DFT results

Within GGA-PBEsol, U2NiZnSn2 [#187] is found to have a net magnetic moment μ of 0.80 μB per atom. Within N12, Mn3FeIr12 [#229] is found to have a net magnetic moment μ of 0.49 μB per atom. Within LDA, MnTaSe3 [#11] (at a pressure of 2 GPa) is found to have a net magnetic moment μ of 0.00 μB per atom. CuAl2O4 spinel ([001] axis strained uniaxially by +0.5%) was studied in HSE, where its net magnetic moment μ equals 0.14 μB per atom. Within mBEEF, Sc5Co4Sb [#123] is found to have a net magnetic moment μ of 0.14 μB per atom. Within MS1, U2Mn [#191] is found to have a net magnetic moment μ of 0.61 μB per atom. MnNi5Cu2 [#139] (at a pressure of 12 GPa) was studied in r²SCAN, where its net magnetic moment μ equals 0.78 μB per atom. Within PBEsol+SOC, NpN [#225] is found to have a net magnetic moment μ of 1.12 μB per atom. Measurements on NpN (Fm-3m) find a saturation moment per atom of 0.7 μB (NaCl type). Within GGA-PBEsol, Fe4PtMn3 [#12] (remark: doubtful) is found to have a net magnetic moment μ of 0.23 μB per atom. Within r²SCAN, Fe3Pd8 [#12] is found to have a net magnetic moment μ of 1.12 μB per atom. Within r²SCAN+SOC, Rh2CoAl3 [P4/mmm] is found to have a net magnetic moment μ of 0.08 μB per atom. Within GGA-PBEsol, Co2B [#194] (using the Pt2B cell parameters) is found to have a net magnetic moment μ of 0.79 μB per atom. In the lab, unstrained Co2B (I4/mcm) shows a saturation moment per atom of 0.507 μB (printed per 3d atom). Mo2VS6 [#12] was studied in HSE (remark: doubtful: the run may have ended in a false, metastable or unconverged electronic or spin state), where its net magnetic moment μ equals 0.02 μB per atom. Within OFR2, CoCu8 [#139] is found to have a net magnetic moment μ of 0.18 μB per atom. Within BEEF-vdW, Fe6IrPdAl8 [I4/mmm] is found to have a net magnetic moment μ of 0.19 μB per atom. FeIr2Zn [R-3m] (spins tetrahedral) was studied in AM05, where its net magnetic moment μ equals 0.00 μB per atom.